Computed values

Q: What does r2SCAN-D4//ωB97X-D3(BJ) give for the reactant complex of the gas-phase protolysis SiH(N(CH3)2)3 + HCl → SiHCl(N(CH3)2)2 + HN(CH3)2 (singlet) (remark: not checked against measurements)?
A: The enthalpy relative to the separated reactants at 298 K is -49.0 kJ mol⁻¹.

Task: estimate the HSE06 on r2SCAN geometries result for an O atom (bonded to 3 Ga; 2.56 Å from the defect) at interstitial H (charge -1; as a hydroxyl; nearest metals Zn at 2.5 Å, Ga at 2.6 Å, Ga at 2.6 Å, Zn at 2.7 Å and Zn at 2.9 Å) in amorphous oxide of Ga and Zn in the atomic ratio 1:1 (remark: such values missed their lab check; a learned potential made the glass; metals trap two of the electrons).
Answer: nuclear quadrupole coupling constant C_Q of ¹⁷O 6.38 MHz